HSE06@PBE gives a (010) film of Ga2AlNP2 (about 7 Å thick (on the ordered crystal's own axes), with Sb for the outermost P) an E_vac − E_VBM of 5.56 eV.
revTPSS gives a 2D form of GeCrTe₃ an E_vac − E_VBM of 4.86 eV.
rev-vdW-DF2 predicts that a sheet of HfZr3Se8 (P-3m1) (3 layers) has an E_vac − E_VBM of 5.69 eV.
PBE+D3(BJ) gives a 2D form of Sb₂Te₃ (R-3m) (3-layer stack) an E_vac − E_VBM of 4.56 eV.
vdW-DF predicts that a 2D form of brucite-type H₂FeO₂ (1-layer slab) has an E_vac − E_VBM of 1.74 eV.
GGA-PBE gives the (110) zinc-blende SnGe surface (4.4 Å film with H-terminated surfaces) an E_vac − E_VBM of 4.94 eV.
GGA-PBE predicts that a (11-20)-oriented film of CdZnTe₂ (approx. thickness: 9 Å, orientation: {110} (parent cubic basis), substitution: Se for outermost Te) has an E_vac − E_VBM of 5.36 eV.
HSE06@PBE predicts that the (010) Mg₃Se₂S surface (Cmc2₁) (film thickness 10.8 Å) has an E_vac − E_VBM of 6.89 eV.
HSE06@PBE predicts that the (001) In₂O₃ surface (C2/c) (film thickness 10.6 Å) has an E_vac − E_VBM of 7.57 eV. Experimentally, In2O3 (Ia-3) has an ionisation energy of 8.15 eV.
WC predicts that the (11-20) Zn₂SSe surface (R3m) (film thickness 5.9 Å) has an E_vac − E_VBM of 5.91 eV.
GGA-PBEsol gives a sheet of GaS an E_vac − E_VBM of 6.28 eV.
r2SCAN+D3(BJ)-ATM predicts that a Nb dopant on a Mo site (NbMo) in a sheet of MoS₂ (substituted fraction x = 1/12) has an E_vac − E_VBM of 6.04 eV.